Computed values

* CuZnBi, sheet: HSE06 E_vac − EF 4.12 eV
* Ti6CN5 [#164], P(N) center (site 3 of 3), site fraction 1/20: HSE06 DOS within ~0.4 eV of EF 0.288 states/eV per atom
* CsTiO6I [P312], (11-20) surface, 5.2 Å film: r2SCAN+D3(BJ) calculated direct gap Eg,dir 2.761 eV
* Hf6CoPt [#200]: r2SCAN DOS within ~0.4 eV of EF 1.124 states/eV per atom, excess enthalpy over a mechanical mixture of Pm-3n Hf3Pt and Pm-3n Hf3Co 4.605 meV atom⁻¹
* HoPO4 [I41/amd]: HSE06 total magnetic moment per atom 0.67 μB per atom
* rock-salt YN [#225], F(N) center, 3.7% F doping: HSE06 calculated largest Eg near the Fermi energy 1.094 eV, calculated ε(lowest unoccupied) − ε(highest occupied) 0.000 eV [experimental value: undoped YN (Fm-3m): band gap = 1.5 eV]
* Pb3Sn3S2Se4 [P-3m1], (10-10) surface, 3.6 Å film: r2SCAN+rVV10 electron affinity 3.83 eV
* Na2HgF4 [C2/m], (010) surface, 6.8 Å film: r2SCAN electron affinity 3.94 eV
* ordered MoS1.5Se0.5 [#26], sheet, N = 4 layers: r2SCAN+D3(BJ)-ATM (remark: doubtful) electron affinity 5.63 eV
* Cu2SnBi [#164], (10-10) slab, d_slab = 7.3 Å: PBEsol specific surface energy 0.67 J m-2
* Mg3HfTi2N6 [#12], (010) slab, d_slab = 13.8 Å: r2SCAN calculated direct gap Eg,dir 0.963 eV
* YSi3 [#139], Cd(Y) center (site 2 of 2), site fraction 1/8: HSE06 (remark: doubtful) DOS within ~0.4 eV of EF 0.310 states/eV per atom
* HfTiFeIr [#216]: PBEsol calculated Eg 0.00 eV
* Co2NiAgAl4 [Cmmm], (100) surface, 15.1 Å film: LDA DOS within ~0.2 eV of EF 0.520 states/eV per atom
* InSiS3 [#162], sheet, N = 2 layers: HSE06+D3 ionization potential (IP) 6.88 eV
* Sc5Cu5O13 [#1], Zn(Cu) center (site 5 of 5), site fraction 1/10: PBEsol (remark: doubtful: the cells may be in different spin or electronic states, so their differences needn't come from the stated change) net spin magnetisation per cell 1 μ_B, maximum site-projected spin moment 0.363 μ_B